Within GLLB-SC, tetragonal Hg$_{2}$ZnMgS$_{4}$ (I-42m) (on the lattice of MgCdHg2S4) is found to have a calculated lowest direct bandgap of 1.763 eV.